Computed values

According to ωB97X-D3(BJ), gaseous Ti(CH2SiMe3)Cl3⁻ (doublet, anion of: trichloro(trimethylsilylmethyl)titanium) has a largest Cl–Ti–Cl bond angle of 114 degrees.